First-principles data

Task: estimate the DFT (r2SCAN) result for Ga substituting for Ge in SrZrGe2O7 (#5) (substitution level 1/6).
Answer: net μ_spin per cell 1 μB and largest atomic spin magnetic moment 0.704 μB

Q: What does rMS-RPBEl give for Ca3Mg4 (#176) (remark: doubtful: it includes the strain energy of another functional's geometry)?
A: The formation energy per atom is 0.01 eV atom⁻¹.

Task: estimate the HSEsol result for Hf2NbCN2(100) (#107) (9.5 Å thick).
Answer: mean density of states in a window of roughly ±0.2 eV centred on EF 0.337 states/eV per atom

Task: estimate the DFT (r2SCAN) result for Cu5Zn6(010) (#71) (9.4 Å thick).
Answer: mean distance to the closest neighbouring atom 2.467 Å, film thickness measured between the outermost atomic centers 8.695 Å and minimum atomic pair distance r_min 2.425 Å

Task: estimate the r2SCAN+rVV10 result for the (110) surface of Sc5MnCu4 (P4/mmm) (6.7 Å film).
Answer: mean density of states in a window of roughly ±0.2 eV centred on EF 0.891 states/eV per atom and largest atomic spin magnetic moment 3.833 μB

Q: What does WC give for AgCu2(110) (#139) (9.6 Å thick)?
A: The mean density of states in a window of roughly ±0.2 eV centred on EF is 0.268 states/eV per atom.

Q: What does PBEsol+U give for Cr substituting for Ti in corundum-type dititanium trioxide (Cr doping level: 25%)?
A: The spin polarisation near the Fermi level is 51.51 %, the net μ_spin per cell is 2.059 μB and the largest atomic spin magnetic moment is 2.831 μB.

Q: What does rev-vdW-DF2 give for ordered Ge2.5Si1.5C(100) (#44) (7.2 Å thick)?
A: The mean density of states in a window of roughly ±0.2 eV centred on EF is 0.316 states/eV per atom.

Task: estimate the DFT (PBEsol) result for Se substituting for Te (site 1 of 2) in Y4SiGeTe2 (#10) (substitution level 1/8).
Answer: mean density of states in a window of roughly ±0.4 eV centred on EF 0.258 states/eV per atom

Q: What does PET-MAD-S 1.6 (machine-learned potential) give for ScTiIr(10-10) (#189) (9.4 Å thick)?
A: The surface energy γ is 2.18 J/m2.

Task: estimate the rev-vdW-DF2 result for RhPt(101) (#129) (10.2 Å thick) (remark: doubtful: it includes the strain energy of another functional's geometry).
Answer: surface energy γ 2.45 J/m2

Q: What does hybrid DFT (HSE06) give for Cu2SiS2Se(010) (#44) (16.5 Å thick)?
A: The calculated lowest direct band-gap energy E_dir is 1.449 eV.

Task: estimate the hybrid DFT (HSE06) result for the (110) surface of SrPtIn4 (Cmcm) (13.2 Å film).
Answer: work function Φ 3.52 eV

Task: estimate the DFT (r2SCAN) result for a neutral vacant Mg site (site 1 of 3) in Mg3Cd2Zn3S8 (#6) (supercell size: 32 atoms).
Answer: net μ_spin per cell 1.999 μB and largest atomic spin magnetic moment 0.371 μB

Task: estimate the r2SCAN+D3(BJ) result for W substituting for Mg in orthorhombic MgGeN2 (Pna21) (1 in 8).
Answer: net μ_spin per cell 2 μB

Task: estimate the TM result for Ga2AlB2As5(010) (#8) (7.4 Å thick).
Answer: IP 5.19 eV

Q: What does DFT (r2SCAN) give for a neutral O vacancy in La4Sn2O (P21/m) (28-atom cell)?
A: The mean density of states in a window of roughly ±0.4 eV centred on EF is 0.782 states/eV per atom.

Task: estimate the optB88-vdW result for MnIr2Al4(0001) (#166) (6.7 Å thick).
Answer: mean density of states in a window of roughly ±0.2 eV centred on EF 0.631 states/eV per atom, spin polarisation near the Fermi level -47.14 % and largest atomic spin magnetic moment 2.970 μB

Task: estimate the hybrid DFT (HSE06) result for a (11-20)-cut slab of Ti2GaN (ca. 9 Å thick, in the ordered crystal's own setting, outermost Ti sites occupied by Hf).
Answer: calculated bandgap 0.00 eV

Task: estimate the DFT (PBEsol) result for Y substituting for Sr in Sr3Pt (#149) (substitution level 1/18).
Answer: substitution energy E_sub 0.26 eV

Q: What does DFT (LDA) give for Br substituting for Te (site 2 of 4) in Cd5Hg3Se2Te6 (#25) (substitution level 1/12)?
A: The calculated energy gap between occupied and unoccupied states is 0.000 eV.

Q: What does DFT (PBEsol) give for neutral antisite Co on the Fe sublattice in Ta2Fe3Co (#166) (relative to the pure elements, supercell of 24 atoms)?
A: The E_form is -0.03 eV.

Task: estimate the hybrid DFT (HSE06) result for a (100) film of Au3CuIn (about 8 Å thick (on the ordered crystal's own axes)).
Answer: work function Φ 4.46 eV

Task: estimate the DFT (r2SCAN) result for Rb2PdCl3I (#38).
Answer: cell length a 4.454 Å, b lattice parameter 11.21 Å and cell length c 9.855 Å

Q: What does DFT (PBEsol) give for Be substituting for O in 2H-barium nickel trioxide (substitution level 1/18)?
A: The net μ_spin per cell is 2 μB and the largest atomic spin magnetic moment is 0.370 μB.

Task: estimate the BEEF-vdW result for HfZrCl4Br4 (P2).
Answer: atomic volume 33.9 Å3/atom

Task: estimate the r2SCAN+rVV10 result for a neutral vacant Au site (site 1 of 2) in AuAsS4 (#2) (relative to the pure elements, supercell of 36 atoms).
Answer: E_form 1.22 eV

Task: estimate the OFR2 result for Mg substituting for Zr in CdI2-type zirconium(IV) telluride (substitution level 1/9) (remark: doubtful: it includes the strain energy of another functional's geometry).
Answer: substitution energy E_sub 1.96 eV

Q: What does DFT (PBEsol) give for a neutral vacant vanadium site in VZn3Ga3 (#166) (relative to the pure elements, supercell of 28 atoms)?
A: The E_form is 2.41 eV.

Q: What does DFT (LDA) give for a sheet of VNi2Te3 (P21/m) (1 layer) (remark: doubtful: it includes the strain energy of another functional's geometry)?
A: The formation energy per atom is -0.14 eV atom⁻¹.

Q: What does hybrid DFT (HSE06) give for Cd substituting for Al (site 1 of 3) in Sr2MgIn3Al4 (P-4m2) (1 in 16)?
A: The substitution energy E_sub is -0.26 eV.

Task: estimate the optB86b-vdW result for Ag3AsSe4(100) (#31) (15.9 Å thick) (remark: doubtful: it includes the strain energy of another functional's geometry).
Answer: surface energy γ 0.34 J/m2